InAlPb2 (P4/mmm); DFT (LDA) (remark: without LO-TO splitting); highest-frequency Γ mode without LO–TO splitting 186 cm-1
BaScSiF (P4/nmm), +0.75% (100) biaxial strain; DFT-r2SCAN (remark: without LO-TO splitting); highest-frequency Γ mode without LO–TO splitting 316 cm-1
CsCdTlCl6 (P312); PET-MAD-S 1.6 (machine-learned potential) (remark: without LO-TO splitting); highest-frequency Γ mode without LO–TO splitting 236 cm-1
CaAg2Ge2 (calcium silver germanide) (I4/mmm); DFT-r2SCAN (remark: without LO-TO splitting); highest-frequency Γ mode without LO–TO splitting 258 cm-1